DFT results

bixbyite In₂O₃, native O interstitial, charge state +1, total spin 1/2, approximate point group C1 | r²SCAN on HSE06 geometries | integrated spin density summed over all In sites: -0.01 electrons | integrated spin density summed over all O sites: 1.01 electrons